Computed values

## NaCl-type ZnO with Sc on 8.33% of cation sites, compensated by 4.17% cation-site vacancies, stress-free, Zn42Sc4O48 SQS supercell, one configuration
r2SCAN+rVV10 results
Q_Bader(Zn), mean: 1.33 e
Q_Bader(Sc), mean: 2.07 e
Q_Bader(O), mean: -1.34 e

## wurtzite-type ZnO with cadmium substituted on 25% of the cation sites, film orientation (0001), -3% biaxial strain, Zn36Cd12O48 simulation cell, one quasi-random structure
r2SCAN+rVV10 results
Q_Bader(Zn), mean: 1.28 e
Q_Bader(Cd), mean: 1.21 e
Q_Bader(O), mean: -1.27 e